DFT-r2SCAN run on spinel Si₃N₄, +5.4% shear deformation between [001] and [110] finished: static relative permittivity = 12.1 [lab value: unstrained Si3N4 (phase not stated): static permittivity = 7 (298 K)]
SG4 run on RbNaMg₂P₂ (space group P4mm) (remark: doubtful) finished: static relative permittivity = 13.2
DFT-PBEsol run on Ba₂CdF₆ (space group Immm) finished: static relative permittivity = 12.9
DFT-PBEsol run on Ba₂Nb₂O₇ (space group C2/m), -3% axial strain in the [010] direction finished: static relative permittivity = 8.5
SG4 run on K₃H₂F (space group Immm) finished: static relative permittivity = 7.7
DFT-r2SCAN run on Be3HgTe4 (space group P-43m), +1.5% biaxial strain in the (110) plane (remark: doubtful) finished: static relative permittivity = 11.1
DFT-PBEsol run on Au₂In₂SeS₃ (space group Cm) finished: static relative permittivity = 10.3
DFT-PBEsol run on LaGaCO (space group R-3m) (remark: doubtful) finished: static relative permittivity = 23.0
DFT-r2SCAN run on Ga₂SiS (space group I-42d), +2% [100] uniaxial strain, lateral dimensions fixed finished: static relative permittivity = 14.4
DFT-PBEsol run on SrGaAlS₄ (space group P4/nbm), at the lattice parameters of SrGaAlSe₄ finished: static relative permittivity = 11.4
DFT-r2SCAN run on NaLiAg₂HfS₄ (space group P-42m), under biaxial strain of +2% in the (001) plane finished: static relative permittivity = 6.7
DFT-r2SCAN run on YAgS2 (space group P2/m) finished: static relative permittivity = 15.5
DFT-PBEsol run on Ca₂MgTeO₆ (space group C2/m) finished: static relative permittivity = 18.1
DFT-r2SCAN run on SrO (space group P6₃/mmc), initial space group P63/mmc finished: static relative permittivity = 9.3 [lab value: SrO (Fm-3m): static permittivity = 13.3 (273 K, at 2 MHz)]
r2SCAN+D3(BJ) run on Sb₃GaSe₃STe₂ (space group Cm) (remark: doubtful) finished: static relative permittivity = 53.3
DFT-PBEsol run on RbYO2 (space group P63/mmc) finished: static relative permittivity = 14.5
DFT-PBEsol run on CsCdYF₆ (space group P312) finished: static relative permittivity = 6.2
DFT-r2SCAN run on 4H-ZnS (space group P63mc), +1% uniaxial strain along [11-20] finished: static relative permittivity = 8.5 [lab value: unstrained ZnS (phase not stated): static permittivity = 8.32 (298 K, component 11, clamped, at 10 kHz)]
DFT-PBEsol run on Cu₂B₂STe₂Se (space group C2) (remark: doubtful) finished: static relative permittivity = 12.0
DFT-PBEsol run on thortveitite-type Lu₂Si₂O₇, under biaxial strain of +3% in the (100) plane finished: static relative permittivity = 9.3
DFT-PBEsol run on Ba₂SrAl₂MoO₉ (space group P-3m1) finished: static relative permittivity = 30.1
DFT-r2SCAN run on Rb₂GaScO₄ (space group P2/m) finished: static relative permittivity = 16.9
DFT-r2SCAN run on SrCaO₄ (space group C2) finished: static relative permittivity = 8.4
DFT-PBEsol run on ZnCN2 (space group R-3m) finished: static relative permittivity = 16.3